Simulation summary

With HSE06 ΔSCF on r²SCAN+rVV10 geometries, we obtain for a C atom (in C6H10; bonded to 2 C, and to C of the surface) of reacted 3-hexyne (turned into C7H13 (with CH3 from the slab, on Si)) on α-cristobalite SiO$_{2}$(101) surface with 2.4 OSi(CH3)3 and 2.4 OH groups per nm² (coverage 0.61 per nm²) (remark: its lab check passed, but had no case like this; one of several forms of this termination; other products may be lower) a C 1s binding energy (referenced to the vacuum level of the adsorbate-free surface, calibrated to one measured line) of 289.15 eV. With PBE0-D3(BJ)//ωB97X-D3(BJ), we obtain for gaseous Cr(acac)3⁺ (triplet, cation of: tris(acetylacetonato)chromium) (remark: a ground state's spin is unsure) a quintet–triplet electronic energy gap (E$_{Q}$ − E$_{T}$) of 0.14 eV. With r²SCAN+rVV10, we obtain for the reaction Al* + F* + SiCl4(g) → AlCl* + SiFCl3(g) at the added Al atom (originally bonded to 5 F) on α-AlF$_{3}$(01-12) with a single AlF$_{3}$ ad-unit (1.92 nm² cell) (remark: not checked against measurements) a reaction energy ΔE for taking up the ligand of -0.23 eV. With optB88-vdW//r²SCAN+rVV10, we obtain for the reaction [C4H9S]* + HfCp(OMe)3 → OMe* + [C4H9S]Hf(C5H5)(OMe)2 (HfCp(OMe)3 = (cyclopentadienyl)trimethoxohafnium) at a full inhibitor layer of butanethiol (bound by BuSH → C4H9S* + ½ H2; 5.7 per nm²) on bare Ru(0001) slab (1.57 nm² cell) (remark: not checked against measurements; from a constrained structure, not a true saddle) a transition-state energy relative to the separated reactants of 6.13 eV and an E$_{a}$ from the adsorbed state of 6.84 eV. With GGA-PBEsol, we obtain for a lone molybdenum adatom at a close-packed step on Mo(110) whose edge has nickel in every second site (remark: the same calculation in r2SCAN+rVV10 missed its lab check on metal adatoms; the added element's arrangement is assumed; one such structure, met by chance) a free-atom-referenced adsorption energy once the atom has entered or restructured the surface of -6.971 eV. With r²SCAN-D4//ωB97X-D3(BJ), we obtain for the dissociative attachment process e + Hf(SiH$_{3}$)Cl$_{3}$ → Cl + Hf(SiH$_{3}$)Cl$_{2}$⁻ in the gas phase (remark: not checked against measurements; a ground state's spin is unsure) a thermochemical threshold at 0 K of 4.05 eV. With r²SCAN+rVV10//rev-vdW-DF2, we obtain for Ru(chd)(CO)3 adsorbed on Ru/Si-terminated CsCl-type RuSi(110) (chd: 1,3-cyclohexadiene) (remark: the same calculation in rev-vdW-DF2 missed its lab check) an adsorption energy E$_{ads}$ (negative = bound) of -0.75 eV and a ΔE$_{f}$ [Ru(s), CH$_{4}$(g), H$_{2}$O(g), H$_{2}$(g) reference] of 12.84 eV. Calculations on Mg-Zr co-doped wurtzite AlN with 25% Mg and 25% Zr on the cation sites (stress-free, one quasi-random Al24Mg12Zr12N48 cell, lowest unconstrained path found for polarization reversal in 48 formula units) with r²SCAN+rVV10 yield a saddle-point volume per cation site of 23.10 Å^3, an axial ratio c/a of the saddle-point configuration of 1.273 and a calculated bandgap (at the transition state) of 1.31 eV. Calculations on the etch step (*F)3(*O)2(*OH)HfF → the surface without it + HfF4(g) (HfF4 leaving; once the site has reacted with 4 HF) on clean amorphous HfO$_{2}$ surface (1.19 nm² cell) with r²SCAN+rVV10 (remark: one patch of a glass that a learned potential made; the saddle covers only part of the step) yield a ΔE$_{ZPE}$ for the activation barrier of -0.05 eV. Calculations on wurtzite Al$_{0.75}$Sc$_{0.25}$N:C,O (2.08% C and 2.08% O on an anion-site basis) (stress-free, one quasi-random Al36Sc12CN46O cell, single domain) with r²SCAN (remark: the same calculation in r2SCAN+rVV10 missed its lab check) yield a piezoelectric coefficient d$_{33}$ of 15.0 pm/V, a piezoelectric coefficient d$_{31}$ of -5.4 pm/V, a piezoelectric coefficient d$_{15}$ of -2.3 pm/V and a clamped-film piezoelectric coefficient d33,f along c of 9.45 pm/V. Calculations on an O atom (bonded to 2 In and 1 Ga at 1.82 to 2.22 Å) in amorphous indium gallium zinc oxide with an atomic ratio of In:Ga:Zn = 1:3:2 (defect-free, quenched sample 7) with r²SCAN (remark: such values missed their lab check; a learned potential made the glass) yield an oxygen-17 quadrupolar coupling C_Q of 4.83 MHz and a quadrupole asymmetry parameter η of 0.88. With r²SCAN+rVV10, we obtain for Pd single atom on suspended monolayer h-BN containing a four-atom vacancy cluster (N + 3 nearest neighbours) (remark: not checked against measurements; the top is a crossing of two electronic states; assumes that the spin changes freely; leaving the opening costs more) a through-sheet diffusion barrier from where the atom lands of 0.01 eV. Calculations on fully lithiated graphite (LiC$_{6}$) with PBEsol + Boltzmann transport (remark: the same calculation in r2SCAN missed its lab check) yield a phonon-limited electron mean free path at 295 K along the a axis, calculated as ρλ divided by the phonon-limited resistivity of 38.4 nm, an EMFP at 295 K, ∥ c (ρλ product / phonon-limited resistivity) of 20.4 nm, a current-weighted electron mean free path along the a axis at 295 K of 41.3 nm and a current-weighted electron MFP along c at 295 K of 30.6 nm. Calculations on the reaction of TiBr$_{4}$ with SiHCl$_{3}$ to form Ti(SiCl$_{3}$)Br$_{3}$ and HBr in the gas phase with ωB97M-V//ωB97X-D3(BJ) yield an Eckart tunneling correction factor for the highest transition state at 100 °C of 1.3, an Eckart tunneling correction factor for the highest transition state at 200 °C of 1.2, an Eckart tunneling correction factor for the highest transition state at 300 °C of 1.1 and an Eckart tunneling correction factor for the highest transition state at 400 °C of 1.1. With r²SCAN-D4/SMD//B3LYP-D4 with no outer waters and a literature proton hydration energy, we obtain for the aqueous equilibrium [Cu(SO4)(H2O)3]⁻ ⇌ [Cu(SO4)(OH)]²⁻ + 2 H2O + H⁺ (ligand, in any protonation state: sulfate) (remark: the same calculation in ωB97M-V/SMD missed its lab check; the method's mean absolute error on like measurements is 4.0 log units) a pKa value at 25 °C of 7.7. Calculations on the gas-phase dissociative electron attachment e⁻ + SiH2(NMe2) → SiH2 + NMe2⁻ with ωB97M-V//ωB97X-D3(BJ) (remark: not checked against measurements) yield a thermochemical threshold at 0 K of 2.39 eV. With transition-state theory on RPBE//r²SCAN+rVV10, we obtain for the reaction PH3(g) → PH2* + H* (dissociative adsorption) at the two atoms of one dimer (bare Ge and bare Ge) on bare Si(001)-2×1 capped with three atomic layers of Ge (2.36 nm² cell) (remark: r2SCAN+rVV10 missed its lab check on barriers) a log10 of the rate constant in s⁻¹ from the adsorbed state at 800 °C of 8.3. With PBEsol on rescaled r²SCAN geometries, we obtain for an isolated [001] wire in vacuum, 0.45 nm in diameter, of titanium aluminide (TiAl) in P4/mmm (indices of the four-atom cell, 4 atoms per repeat, as Al2Ti2, 300 K, current along the wire) (remark: not checked against measurements; very sensitive to the Fermi level) a ballistic conductance G with a rigid -0.2 eV shift of the Fermi level of 1.92 G₀, a ballistic conductance G with a rigid -0.1 eV shift of the Fermi level of 1.52 G₀, a ballistic conductance G with a rigid +0.1 eV shift of the Fermi level of 2.91 G₀ and a ballistic conductance G with a rigid +0.2 eV shift of the Fermi level of 3.62 G₀. With transition-state theory on PBE0-D3(BJ), we obtain for the gas-phase reaction Mg(NiPr2)2 → MgH(NiPr2) + iPrN=CMe2 (remark: not checked against measurements; the saddle lies below the separated products) a log10 of the high-pressure-limit rate constant in s⁻¹ at 200 °C of 0.1, a log10 of the high-pressure-limit rate constant in s⁻¹ at 300 °C of 2.4 and a log10 of the high-pressure-limit rate constant in s⁻¹ at 400 °C of 4.1. With r²SCAN with spin–orbit coupling + Boltzmann transport with a constant mean free path, we obtain for LiMgAuSn in F-43m (r2SCAN structure) (remark: the same calculation in r2SCAN missed its lab check; the lattice has imaginary phonons at 295 K in one or more functionals) a weak-field ordinary Hall coefficient at 295 K of 0.212 ×10⁻¹⁰ m³/C. Calculations on CH$_{3}$C(C)C* → CH$_{3}$CC* + C* on Ir(111) with harmonic transition-state theory on r²SCAN+rVV10//rev-vdW-DF2 (remark: the same calculation in rev-vdW-DF2 missed its lab check on barriers) yield a log10 of the forward rate constant in s⁻¹ at 200 °C of 2.4, a log10 of the forward rate constant in s⁻¹ at 300 °C of 4.4, a log10 of the forward rate constant in s⁻¹ at 400 °C of 5.8 and a log10 of the reverse rate constant in s⁻¹ at 300 °C, per site at unit coverages of 2.9. With DD-r²SCAN, we obtain for interstitial H next to interstitial N in wurtzite GaN in P63mc (in its lowest form at each charge) (remark: not checked against measurements) a lowest principal value of the elastic dipole tensor for q = +1, E$_{F}$ = E$_{VBM}$ (positive = expansive) of 14.1 eV, a middle principal elastic dipole moment at charge +1, Fermi level at VBM (sign convention: positive expands the crystal) of 14.8 eV and a P$_{max}$(q = +1, E$_{F}$ = E$_{VBM}$), largest eigenvalue of the elastic dipole tensor (positive = expansion) of 25.7 eV. With r²SCAN, we obtain for an O atom (bonded to 3 In and 1 Ga; 3.60 Å from the defect) at interstitial H (charge +1; as a hydroxyl; nearest metals Zn at 2.5 Å, Ga at 2.5 Å, In at 2.6 Å, Ga at 2.7 Å and In at 2.8 Å) in amorphous indium gallium zinc oxide with an atomic ratio of In:Ga:Zn = 2:1:1 (remark: not checked against measurements; a learned potential made the glass; without the cell's charged background, about 0.2 eV higher per unit of positive charge; with the core hole its sign may differ) an initial-state chemical shift of the O 1s binding energy from its mean in the defect-free film of 0.26 eV and an O 1s BE shift (initial state only, same atom, defective minus pristine) of 0.03 eV. With r²SCAN, we obtain for an In atom (bonded to 6 O at 2.05 to 2.55 Å) in amorphous indium gallium zinc oxide with an atomic ratio of In:Ga:Zn = 2:2:1 (defect-free, quenched sample 3) (remark: such values missed their lab check, which had only other elements; a learned potential made the glass) a ¹¹⁵In quadrupolar coupling constant C_Q of -251 MHz and a quadrupole asymmetry parameter η of 0.81.